Compound, Symmetry, Theory, Remark, Magnetization M [μB per atom]
PdRuSbTe3, Pm, r2SCAN+rVV10, -, 0.0
La3RuSbSiO2Br, P4/nmm, r2SCAN, -, 0.0
ZrTa2SnC2, R-3m, PBEsol, -, 0.0
NbPt6V3Te3Se9S8, P3, r2SCAN, the magnetic order is undecided, 0.1
BaCaYCuTeSe3, Cmc21, r2SCAN+rVV10, -, 0.0
Ca2V2O7, P-1, r2SCAN+rVV10, -, 0.0
LaSc7In8F48, R-3, PBEsol, -, 0.0
NbPd17Au7Zn11Al12, P3m1, r2SCAN, -, 0.0